Computed values

With r2SCAN+rVV10, we obtain for neutral indium on the titanium site (In_{Ti}) in TiRuRhIn (F-43m, no. 216) (32-atom cell, from the pure elements) a ΔE_f of 1.66 eV. Calculations on phosphorus substituting for selenium (P_{Se}) (site 4 of 5) in ordered Hf0.8Zr0.2SSe (P3m1, no. 156) (1 in 15) with r2SCAN+D3(BJ) yield a cell length a of 3.694 Å, a c-axis lattice parameter of 29.87 Å, a ⟨d_NN⟩ (dopant site, 3-fold coordination) of 2.549 Å and a change in cell volume per atom of -1.274 %. With PBEsol+DMFT, we obtain for As substituting for Ge in Fe3Ge (Pm-3m) (1 in 8) a largest long-lived d-shell local moment in the paramagnetic state of 1.792 μ_B and a maximum equal-time d-shell moment of 2.328 μ_B. With BEEF-vdW, we obtain for the (100) surface of W2RuPt (I4/mmm) (5.8 Å film) a workfunction of 4.85 eV.